First-principles data

HSE06 on r2SCAN geometries gives an O atom (bonded to 3 In and 1 Ga; 2.52 Å from the defect) at an O vacancy holding one H (charge +1; as H on metal; the missing O was bonded to 2 In, 1 Ga and 1 Zn; nearest metals In at 2.0 Å, Zn at 2.2 Å, In at 2.8 Å, Ga at 3.3 Å and Ga at 3.5 Å) in amorphous InGaZnO4 quenched at 270 K/ps (remark: such values missed their lab check; a learned potential made the glass; includes a lasting rearrangement of the glass) a ¹⁷O quadrupole coupling constant (C_Q) of -2.35 MHz.